MgSO3·5H2O [P1, triclinic] was studied in r2SCAN+rVV10, where its ρ equals 1.88 g cm⁻³, its E_compound − E_competing phases equals 45 meV atom⁻¹ and its cohesive energy (E_coh) equals 3.86 eV per atom. Fe2Co12P7 [P-6] was studied in r²SCAN, where its formation energy from the elements equals -0.39 eV per atom.